First-principles data

At the hybrid DFT (HSE06) level, AsGa₂In₄P₃Sb₂ (Cm) (remark: doubtful: it includes the strain energy of another functional's geometry) shows an energy of mixing from In4Ga2P3Sb3 and In4Ga2P3As3 in the Cm structure of 9.540 meV/atom.